DFT results

compound  system  functional  remark  result
a-InGaZnO₄ cooled at a rate of 3 × 10¹² K/s  Zn atom (bonded to 4 O; 2.37 Å from the defect) at interstitial H (charge -1; as a hydroxyl; nearest metals Ga at 2.3 Å, Zn at 2.4 Å, Zn at 2.5 Å, Zn at 2.6 Å and In at 2.6 Å)  LAK on r2SCAN geometries  such values missed their lab check; a learned potential made the glass; it may ionize in a larger cell; metals trap two of the electrons, and in HSE06 such forms are almost never as stable as charge +1  zinc-67 quadrupolar coupling C_Q -11.5 MHz
In-Zn-O in the amorphous phase (In:Zn at. ratio 1:2)  Zn atom (neighbours O at 1.97, 2.00, 2.16 and 2.17 Å; H at 1.76 Å; nearest metal Zn at 2.66 Å; 1.76 Å from the defect) at an O vacancy holding one H (charge -1; as H on metal; the missing O was bonded to 2 In and 2 Zn; nearest metals Zn at 1.9 Å, In at 1.9 Å, Zn at 2.4 Å, In at 2.6 Å and Zn at 3.0 Å)  HSE06 on r2SCAN geometries  such values missed their lab check; a learned potential made the glass; it may ionize in a larger cell; metals trap two of the electrons, and in HSE06 such forms are almost never as stable as charge +1; the sign means little, as η is near 1  zinc-67 quadrupolar coupling C_Q 15.7 MHz; EFG asymmetry parameter η 0.98
amorphous In-Ga-Zn-O (In:Ga:Zn = 1:1:2)  Zn atom (neighbours O at 1.85, 1.87 and 1.96 Å; nearest metal Zn at 2.94 Å; 2.37 Å from the defect) at an O vacancy (charge +2; the missing O was bonded to 4 Zn; nearest metals Zn at 1.9 Å, Zn at 2.2 Å, Zn at 2.4 Å, Zn at 2.7 Å and Zn at 2.9 Å)  LAK on r2SCAN geometries  such values missed their lab check; a learned potential made the glass  zinc-67 quadrupolar coupling C_Q 52.5 MHz; EFG asymmetry parameter η 0.44
amorphous In-Ga-Zn-O (In:Ga:Zn = 3:1:1)  Zn atom (bonded to 4 O; 2.51 Å from the defect) at interstitial H (charge -1; as a hydroxyl; nearest metals Zn at 2.5 Å, In at 2.6 Å, In at 2.6 Å, Ga at 2.6 Å and In at 2.9 Å)  HSE06 on r2SCAN geometries  such values missed their lab check; a learned potential made the glass; metals trap two of the electrons, and in HSE06 such forms are almost never as stable as charge +1; includes a lasting rearrangement of the glass  zinc-67 quadrupolar coupling C_Q -25.0 MHz
amorphous Ga-Zn oxide (Ga:Zn = 1:5)  Zn atom (bonded to 4 O; 3.24 Å from the defect) at an O vacancy holding one H (charge -1; as H on metal; the missing O was bonded to 1 Ga and 3 Zn; nearest metals Ga at 1.7 Å, Zn at 1.8 Å, Zn at 2.3 Å, Zn at 2.6 Å and Zn at 3.1 Å)  HSE06 on r2SCAN geometries  such values missed their lab check; a learned potential made the glass; it may ionize in a larger cell; metals trap two of the electrons, and in HSE06 such forms are almost never as stable as charge +1  zinc-67 quadrupolar coupling C_Q 19.2 MHz
In-Zn-O in the amorphous phase (In:Zn at. ratio 5:1)  Zn atom (bonded to 4 O; 3.19 Å from the defect) at an O vacancy (charge +2; the missing O was bonded to 2 In and 1 Zn; nearest metals Zn at 2.3 Å, In at 2.3 Å, In at 2.5 Å, Zn at 3.0 Å and Zn at 3.1 Å)  HSE06 on r2SCAN geometries  such values missed their lab check; a learned potential made the glass  zinc-67 quadrupolar coupling C_Q 14.4 MHz
In-Zn-O in the amorphous phase (In:Zn at. ratio 2:1)  Zn atom (bonded to 4 O; 3.59 Å from the defect) at interstitial H (charge -1; as H on metal; nearest metals Zn at 1.6 Å, Zn at 1.7 Å, In at 2.9 Å, In at 3.3 Å and Zn at 3.6 Å)  r2SCAN  such values missed their lab check; a learned potential made the glass; usually not the lowest form at this charge; includes a lasting rearrangement of the glass  zinc-67 quadrupolar coupling C_Q 21.5 MHz; EFG asymmetry parameter η 0.68
amorphous In-Zn oxide (In:Zn = 1:1)  Zn atom (bonded to 4 O; 2.72 Å from the defect) at an O vacancy with one H 3.6 Å away (charge -1; as H on metal; the missing O was bonded to 1 In and 3 Zn; the metals nearest to the vacant site are In at 2.0 Å, Zn at 2.1 Å, In at 2.4 Å, In at 2.6 Å and Zn at 3.1 Å)  LAK on r2SCAN geometries  such values missed their lab check; a learned potential made the glass; it may ionize in a larger cell; metals trap two of the electrons, and in HSE06 such forms are almost never as stable as charge +1  zinc-67 quadrupolar coupling C_Q 19.0 MHz
amorphous In-Ga-Zn-O (In:Ga:Zn = 5:1:6)  Zn atom (with a share of the trapped electrons; neighbours O at 1.94, 1.95 and 2.03 Å; nearest metal In at 2.50 Å; 3.86 Å from the defect) at an O vacancy holding one H (charge -1; as H on metal; the missing O was bonded to 3 In and 1 Zn; nearest metals Zn at 1.7 Å, In at 1.9 Å, In at 2.7 Å, Zn at 3.1 Å and In at 3.2 Å)  HSE06 on r2SCAN geometries  such values missed their lab check; a learned potential made the glass; metals trap two of the electrons, and in HSE06 such forms are almost never as stable as charge +1  zinc-67 quadrupolar coupling C_Q 10.6 MHz; EFG asymmetry parameter η 0.87
In-Zn-O in the amorphous phase (In:Zn at. ratio 1:5)  Zn atom (bonded to 4 O; 3.08 Å from the defect) at an O vacancy with one H 4.0 Å away (charge -1; as H on metal; the missing O was bonded to 4 Zn; the metals nearest to the vacant site are In at 1.9 Å, Zn at 2.0 Å, Zn at 2.0 Å, Zn at 2.0 Å and In at 3.2 Å)  r2SCAN  such values missed their lab check; a learned potential made the glass; it may ionize in a larger cell; metals trap two of the electrons, and in HSE06 such forms are almost never as stable as charge +1  zinc-67 quadrupolar coupling C_Q -26.8 MHz; EFG asymmetry parameter η 0.42
amorphous In-Ga-Zn-O (In:Ga:Zn = 1:1:4)  Zn atom (bonded to 4 O; 3.98 Å from the defect) at an O vacancy holding one H (charge +1; as H on metal; the missing O was bonded to 1 In and 2 Zn; nearest metals Zn at 1.7 Å, Zn at 1.7 Å, Zn at 2.8 Å, In at 3.0 Å and In at 3.3 Å)  HSE06 on r2SCAN geometries  such values missed their lab check; a learned potential made the glass; includes a lasting rearrangement of the glass  zinc-67 quadrupolar coupling C_Q 24.0 MHz
Ga-Zn-O in the amorphous phase (Ga:Zn at. ratio 1:2)  Zn atom (bonded to 4 O; 3.54 Å from the defect) at interstitial H (charge +1; as a hydroxyl; nearest metals Ga at 2.4 Å, Zn at 2.5 Å, Zn at 2.6 Å, Zn at 2.8 Å and Ga at 2.9 Å)  HSE06 on r2SCAN geometries  such values missed their lab check; a learned potential made the glass; includes a lasting rearrangement of the glass; the sign means little, as η is near 1  zinc-67 quadrupolar coupling C_Q -16.1 MHz
amorphous In-Ga-Zn-O (In:Ga:Zn = 3:2:1)  Zn atom (bonded to 6 O; to 5 O without the defect; 3.01 Å from the defect) at interstitial H (charge -1; as a hydroxyl; nearest metals Zn at 2.4 Å, Zn at 2.6 Å, Ga at 2.7 Å, In at 2.7 Å and In at 3.0 Å)  HSE06 on r2SCAN geometries  such values missed their lab check; a learned potential made the glass; metals trap two of the electrons, and in HSE06 such forms are almost never as stable as charge +1; includes a lasting rearrangement of the glass  zinc-67 quadrupolar coupling C_Q 13.7 MHz
amorphous In-Ga-Zn-O (In:Ga:Zn = 1:3:6)  Zn atom (bonded to 4 O at 1.94 to 2.03 Å), undefected host, quenched structure no. 5  r2SCAN with semicore states  such values missed their lab check; a learned potential made the glass  zinc-67 quadrupolar coupling C_Q -23.1 MHz
amorphous In-Ga-Zn oxide (In:Ga:Zn = 5:1:3)  Zn atom (bonded to 4 O at 1.90 to 2.09 Å), defect-free, quenched sample 6  LAK on r2SCAN geometries  such values missed their lab check; a learned potential made the glass  zinc-67 quadrupolar coupling C_Q 27.6 MHz
In-Zn-O in the amorphous phase (In:Zn at. ratio 1:3)  Zn atom (bonded to 4 O at 1.88 to 2.19 Å), undefected host, quenched structure no. 6  LAK on r2SCAN geometries  such values missed their lab check; a learned potential made the glass  zinc-67 quadrupolar coupling C_Q 31.3 MHz